Computed values

Crystal  Space group  Case  Method  Remark  A_iso(¹⁸³W) [MHz]
ordered Hf0.5Zr0.5O2  Pc, No. 7  Ga_Hf–W_Hf, polar orthorhombic phase, Hf and Zr in alternate (001) planes, charge -2, spin 3/2, about C1 symmetry, nucleus: W with 6 O at 2.05 to 2.20 Å, part of the defect and with the most spin  HSE06  transition-metal guests' couplings missed their lab check; much of the isotropic part may be the PAW potential's error; the PAW potential made test molecules' isotropic parts too large; the orbital term is left out, and may be large; the isotropic part lacks core polarization; in a test radical the isotropic part was over 25% off the all-electron value  -144